Simulation summary

Formula  Symmetry  System  Functional  Volume [Å³/atom]
SnCSi2O8  Imm2  at 5 GPa  PBEsol  8.7